First-principles data

Formula	Space group	System	Method	Remark	Result
wurtzite GaN	P63mc	P on N's site next to a vacancy of N, net spin 0 μB at charge +3 and 1 μB at charge +2	HISS	one charge is never the lowest (negative U); such values missed their lab check	vertical transition energy for radiative electron capture, initial charge state +3 2.14 eV; E$_{abs}$ for electron photoemission to the conduction band from q = +2 (vertical) 4.02 eV; vertical optical ionization energy, hole to the valence band, initial charge state +3 1.92 eV
CHCHCHC* on Al-terminated Ni$_2$Al$_3$(10-11)	-	-	r2SCAN+rVV10//rev-vdW-DF2	the same calculation in rev-vdW-DF2 missed its lab check	E$_f$ (vs. CH$_4$(g), H$_2$(g)) 4.24 eV
V_O filled by one H in amorphous In-Mg-O, In:Mg = 5:1	-	-	HISS	a learned potential made the glass; not checked against measurements	σ$_{sites}$ of the minimum single-hop barrier for H moving from a metal to a hydroxyl, q = +1 0.14 eV
substitutional nitrogen impurity (N_O) in an amorphous oxide of Ga and Zn in the atomic ratio 2:1	-	O position with first-shell Ga at 1.83, 1.84 Å and Zn at 2.02 Å in the undefected host, E$_F$ at the CB minimum, (1/2)N$_2$ and (1/2)O$_2$ as energy references	HSE06	a learned potential made the glass; not checked against measurements, and a related check on crystals missed; a single hole may be bound too weakly; one site in one model	energy of formation for charge state 0 4.58 eV
bare Cu(111)	-	O atom (in OH; bonded to H, and to 3 Cu of the surface) of the adsorbed product of the step H2O → OH* + H* (H2O dissociates at a bond to H), coverage 1.14 per nm²	PBEsol ΔSCF on r2SCAN+rVV10 geometries	the product may have lower forms	binding energy of the O 1s photoemission line (zero at the Fermi level, calibrated using one measured line) 531.32 eV
bare θ-TaN(0001), ending in Ta	-	C atom (in CH3; bonded to 3 H, and to 3 Ta of the surface) of reacted SiMe3Cl (split into C2H6Si (on Ta), CH3 (on Ta) and Cl (on Ta)), surface coverage 1.12 nm⁻²	r2SCAN ΔSCF on r2SCAN+rVV10 geometries	not checked against measurements; the surface is metastable, as it has a lower form; other products may be lower	C 1s core-level shift relative to C bonded to 3 H and Si in gas-phase SiMe3Cl (adsorbate-free surface's work function added) -0.65 eV; initial-state part of the C 1s shift (relative to C bonded to 3 H and Si in gaseous SiMe3Cl, after adding the adsorbate-free surface's work function) 2.62 eV; final-state (screening) part of the C 1s shift (relative to C bonded to 3 H and Si in gaseous SiMe3Cl, after adding the adsorbate-free surface's work function) -3.27 eV
amorphous In-Ga-Zn-O (In:Ga:Zn = 10:1:1)	-	O atom (bonded to 3 In and 1 Zn; 3.29 Å from the defect) at an O vacancy holding one H (charge -1; as H on metal; the missing O was bonded to 4 In; nearest metals In at 2.0 Å, In at 2.5 Å, In at 2.5 Å, Ga at 2.7 Å and In at 3.2 Å)	r2SCAN	not checked against measurements; a learned potential made the glass; it may ionize in a larger cell; metals trap two of the electrons, and in HSE06 such forms are almost never as stable as charge +1; includes a lasting rearrangement of the glass; without the cell's charged background, about 0.2 eV higher per unit of positive charge; with the core hole its sign may differ	initial-state chemical shift of the O 1s binding energy from its mean in the defect-free film 0.41 eV; initial-state O 1s core-level shift (CLS) from the same atom's binding energy in the pristine structure -0.01 eV
gaseous GeMeCl3	-	name: trichloro(methyl)germane	binary-encounter-Bethe (BEB) theory on G0W0 levels//ωB97X-D3(BJ)	this method missed its lab check	maximum total ionisation cross section by electron impact 16.2 Å²